{"compound": "NaCaMnO4", "space_group": "Cmcm", "method": "r²SCAN+U", "modulus of elasticity in shear [GPa]": 35, "Young's modulus E [GPa]": 92}
{"compound": "Rh2CrSn", "space_group": "I4/mmm", "method": "OFR2", "density ρ [g/cm3]": 10.54, "total DOS at the Fermi energy [per eV per atom]": 0.42}
{"compound": "K2CaBr4", "space_group": "Pbam", "method": "r2SCAN meta-GGA", "density ρ [g/cm3]": 2.99, "decomposition energy (negative if stable) [meV/atom]": -2, "cohesion energy [eV atom⁻¹]": 3.45}
{"compound": "Pd4S", "space_group": "P-42_1c", "method": "r2SCAN meta-GGA", "density ρ [g/cm3]": 10.20, "decomposition energy (negative if stable) [meV/atom]": -2, "cohesion energy [eV atom⁻¹]": 4.09, "total DOS at the Fermi energy [per eV per atom]": 0.49, "experimental value": "density 10.27 g/cm³ (single crystal, 298 K)"}
{"compound": "Ba2V3O8(OH)", "space_group": "P2_1/m", "method": "r²SCAN+U", "enthalpy of formation [eV atom⁻¹]": -2.73}
{"compound": "Sb2(SO3)2(SO4)", "space_group": "C2/c", "method": "HSE06 hybrid DFT", "calculated energy band gap [eV]": 5.05}
{"compound": "Sc3TiN4", "space_group": "Pm-3m", "method": "r2SCAN meta-GGA", "volume [Å³ per atom]": 10.8}
{"compound": "Pd15Cu4Cd", "space_group": "P4/mmm", "method": "r2SCAN meta-GGA", "density ρ [g/cm3]": 11.26, "decomposition energy (negative if stable) [meV/atom]": 8, "cohesion energy [eV atom⁻¹]": 4.00, "total DOS at the Fermi energy [per eV per atom]": 1.07}
{"compound": "Mn3C", "space_group": "Pnma", "method": "r²SCAN+DMFT at 600 K with a fixed double counting, paramagnetic", "DMFT spectral gap in the paramagnetic state [eV]": 0.0, "largest single-axis instantaneous local moment from dynamical mean-field theory [μ_B]": 2.43, "largest long-lived local moment along one axis in paramagnetic DMFT [μ_B]": 1.32}
{"compound": "Cr6O11", "space_group": "P-1", "method": "r²SCAN+U+rVV10", "enthalpy of formation [eV atom⁻¹]": -2.16}
{"compound": "Sr3Mn2O7", "space_group": "I4/mmm", "method": "r2SCAN meta-GGA", "enthalpy of formation [eV atom⁻¹]": -2.71}
{"compound": "ScCo4Ge6", "space_group": "I-42m", "method": "r²SCAN, harmonic", "min ω_opt(Γ) (r2SCAN, < 0 if imaginary) [1/cm]": 90, "highest Γ-point phonon frequency without LO-TO splitting (r2SCAN) [1/cm]": 340, "r2SCAN frequency of the softest cell-doubling mode (imaginary shown as negative) [1/cm]": -43, "most negative vibrational frequency with the r2SCAN meta-GGA (0 if all frequencies are real) [1/cm]": -43, "ω_max (r2SCAN) [1/cm]": 342}
{"compound": "K2PtTe2", "space_group": "Immm", "method": "evGW0 from r²SCAN", "E_g^dir (evGW₀) [eV]": 2.68}
{"compound": "CuCd2AlSe4", "space_group": "I-42m", "method": "derived from DFT (r²SCAN)", "r²SCAN bandgap before the G₀W₀ correction [eV]": 0.94}
{"compound": "Mo15Se19", "space_group": "P63/m", "method": "r2SCAN meta-GGA", "bulk modulus [GPa]": 36}
{"compound": "V2RuB2(101) surface", "space_group": "Cmmm", "method": "r2SCAN meta-GGA", "work function Φ [eV]": 4.89}
{"compound": "Fe7Si4O16", "space_group": "P2_1/c", "method": "r²SCAN+U", "magnetization M [μB/atom]": 0.00}
{"compound": "Ca2NiGe2", "space_group": "C2/m", "method": "PBEsol+DMFT at 600 K with a fixed double counting, paramagnetic", "DMFT spectral gap in the paramagnetic state [eV]": 0.0, "DMFT mass renormalization": 1.12, "γ_DMFT per f.u. [mJ/(mol K²)]": 6.3, "largest single-axis instantaneous local moment from dynamical mean-field theory [μ_B]": 0.97, "largest long-lived local moment along one axis in paramagnetic DMFT [μ_B]": 0.06}
{"compound": "AgSbTe", "space_group": "Pnma", "method": "r²SCAN+rVV10", "volume [Å³ per atom]": 32.7}
{"compound": "ErMnAl", "space_group": "Imma", "method": "r2SCAN meta-GGA", "enthalpy of formation [eV atom⁻¹]": -0.40}
{"compound": "Mn2AlN", "space_group": "P6_3/mmc", "system": "double counting: fixed, bands: pbesol, kelvin: 600", "method": "PBEsol+DMFT at 600 K with a fixed double counting", "spectral weight on magnetic ions normalised to the total at the poorer edge of the DMFT energy gap, assigned 0 if there is no gap or a broad band sets it [%]": 0.00}
{"compound": "Cu2InAlSe4", "space_group": "I-4", "method": "r2SCAN meta-GGA", "modulus of elasticity in shear [GPa]": 27, "Young's modulus E [GPa]": 71}
{"compound": "Ti4PdCu", "space_group": "P4/mmm", "method": "OFR2", "enthalpy of formation [eV atom⁻¹]": -0.28}
{"compound": "Y3RuO7", "space_group": "Amm2", "method": "HSE06 hybrid DFT", "calculated energy band gap [eV]": 2.29}